Simulation summary

## cassiterite (tin dioxide), Ru-on-Sn substitution, charge +1, spin 3/2, about D2h symmetry, nucleus: Ru with 6 O at 1.95 to 1.98 Å, part of the defect and with the most spin
HSE06 hybrid DFT results
remark: transition-metal guests' couplings missed their lab check; the orbital term is left out, and may be large
¹⁰¹Ru A-tensor principal component (smallest in magnitude): 63.9 MHz
intermediate-magnitude principal value of the ¹⁰¹Ru hyperfine tensor: 68.2 MHz
principal ¹⁰¹Ru hyperfine coupling constant (largest in magnitude): 68.5 MHz
core-polarisation contribution to the isotropic ¹⁰¹Ru hyperfine constant: 21.1 MHz